Simulation summary

- LaLuTe3 in Pnma: r2SCAN+rVV10 V/N 32.7 Å³/atom
- Zn2MgSe3 in Cmc2_1: r²SCAN net spin moment 0.00 μB/atom
- WAsBr (001) surface in Pnma: PBEsol work function Φ 5.26 eV
- Nb5Mn4Pd in C2/m: PBEsol theoretical density 9.07 g/cm^3, energy above the lowest-energy combination of other phases 106 meV/atom, density of states at the Fermi level 1.26 per eV per atom